Simulation summary

According to DFT-r2SCAN, Nb4AlSnC2 in P-6m2 has a (ρλ)_max (worst transport axis) of 54.8 ×10⁻¹⁶ Ω m². At the DFT-r2SCAN level, Sc4Ge2N in I4/mmm shows a (ρλ)_max (worst transport axis) of 24.2 ×10⁻¹⁶ Ω m² and a spin polarization of the current of 30 %.